Computed values

Task: estimate the r2SCAN result for Pr6Ni2N in P21/c.
Answer: G 20 GPa and Young's modulus 53 GPa

Q: What does r2SCAN+rVV10 give for BiCa in P6₃/mmc, no. 194?
A: The G is 19 GPa and the Young's modulus is 49 GPa.

Task: estimate the r2SCAN result for Cu6SnWSe8 in F-43m.
Answer: G 22 GPa and Young's modulus 58 GPa

Task: estimate the r2SCAN result for Ba₅I₄Tl in I4/m, no. 87.
Answer: G 9 GPa and Young's modulus 24 GPa

Q: What does r2SCAN+rVV10 give for I₂Sc₂Te in R-3m, no. 166?
A: The G is 12 GPa and the Young's modulus is 32 GPa.

Task: estimate the r2SCAN result for inverse Heusler AlFe₂Ni.
Answer: G 100 GPa and Young's modulus 253 GPa

Q: What does r2SCAN give for AuLuO₂ in P6₃/mmc, no. 194?
A: The G is 32 GPa and the Young's modulus is 88 GPa.

Q: What does r2SCAN give for AcClO in P4/nmm, no. 129?
A: The G is 34 GPa and the Young's modulus is 89 GPa.

Task: estimate the PBEsol result for LaRuSi3 in I4mm.
Answer: G 67 GPa and Young's modulus 170 GPa

Task: estimate the r2SCAN result for GaSiTe in R-3m, no. 166.
Answer: G 18 GPa and Young's modulus 44 GPa

Q: What does r2SCAN give for ordered Mg₀.₅Zn₀.₅S in Pna2₁, no. 33?
A: The G is 26 GPa and the Young's modulus is 70 GPa.

Q: What does r2SCAN give for Co₂FeSc in R-3m, no. 166?
A: The G is 56 GPa and the Young's modulus is 149 GPa.